formula, space group, case, theory, remark, result, experimental value
orthorhombic Ba2SrAs4, Fdd2, "Sn dopant on an As site, site 16b at 0.08 0 0.01", r2SCAN+rVV10 with HSE06 band edges, -, "E_ZPL (hole capture, initial charge -1) 0.72 eV; Franck-Condon shift dFC for capture of a hole by a center of charge -1 0.18 eV; mean phonon energy of the q → q + 1 hole-capture transition with q = -1 18 meV; HR factor S, lower limit (h⁺ capture, charge state -1) 10.1; classical hole capture barrier from the configuration coordinate diagram (initial charge -1) 0.42 eV; PL band maximum ħω_max for radiative capture of a VBM hole in charge state -1 0.55 eV", -
topaz-type Al2GeO4F2, -, S dopant on a F site, r2SCAN with HSE06 band edges, further charges may be stable, (3+/2+) thermodynamic transition level above the valence band edge 1.49 eV; (3+/2+) thermodynamic transition level below the conduction band edge 4.97 eV; (2+/+) thermodynamic transition level above the valence band edge 1.62 eV; (2+/+) thermodynamic transition level below the conduction band edge 4.84 eV; (+/0) thermodynamic transition level above the valence band edge 2.26 eV; (+/0) thermodynamic transition level below the conduction band edge 4.21 eV, -
monoclinic SrGaMoO5 (110), C2/c, "top layer O, then Sr", r2SCAN+U, -, azimuthally averaged tensile surface stress 0.1 N/m, -
orthorhombic disilver trioxide, Fdd2, -, DFT-r2SCAN, -, heat of formation -0.04 eV atom⁻¹, formation enthalpy 33.9 kJ/mol (298 K)
CdI2-type hafnium disulphide (0001), -, "top layer S, then Hf, from the bulk band edges", DFT-HSE06, -, ionization potential (IP) 6.84 eV, -
tetragonal SrAgSeF (102), P4/nmm, "top layer AgF, then Se, from the bulk band edges", DFT-r2SCAN, -, E_vac − E_CBM 3.02 eV, -
Sr2PtGe, P21/m, "(001) surface, ending in Sr over Ge", DFT-r2SCAN, -, "surface relaxation Δz of the outer Sr atoms (relative to the slab center, outward positive) -0.10 Å", -
TixZr1−xSi2 (x = 0.5), Cmcm, statistically disordered mixed crystal, DFT-r2SCAN, -, heat of formation -0.57 eV atom⁻¹, -